Simulation summary

* InSbSe3 in P3m1, sheet, 2 layers: rVV10 (remark: doubtful) EA 4.82 eV
* WRh in No. 123, (110) surface, 5.8-Å-thick slab: r2SCAN+rVV10 (remark: doubtful: it includes the strain energy of another functional's geometry) surface energy γ 3.76 J/m²